We ran r2SCAN on the point defect N_C in Ti3AlC [#166] (on 1 of 7 sublattice sites) and found that its substitution energy is -1.7 eV. When Al substituting for Si (next to 2 C) in CSi3 [P-4m2] (1 in 24) is calculated with PET-OMat-S (machine-learned potential), the substitution energy is -0.3 eV. When the point defect Ge_Si in Li2Si [#166] (on 1 of 8 sublattice sites) is calculated with SevenNet-l3i5 (machine-learned potential), the substitution energy is -0.2 eV. When the point defect Al_Zn (site 1 of 2) in MgCdZn2S4 [#160] (on 1 of 8 sublattice sites) is calculated with PBE+D3(BJ) (remark: doubtful: it includes the strain energy of another functional's geometry), the substitution energy is 0.7 eV. We ran PET-OMat-S (machine-learned potential) on the point defect Li_Mn (next to 2 Mn and 6 Te) in Mn3PdTe4 [#12] (on 1 of 12 sublattice sites) and found that its substitution energy is -1.5 eV. When Ge substituting for As in Sr4As2O [I4/mmm] (1 in 10) is calculated with PBEsol, the substitution energy is 2.2 eV. When the point defect Sb_Se (next to 3 Hg and 1 Zn) in HgZnSe2 [#156] (on 1 of 16 sublattice sites) is calculated with vdW-DF-C09 (remark: doubtful: it includes the strain energy of another functional's geometry), the substitution energy is 1.4 eV. When the point defect Ti_Zr in Hf2ZrCN2 [#139] (on 1 of 5 sublattice sites) is calculated with MACE-MPA-0 (machine-learned potential), the substitution energy is 0.1 eV.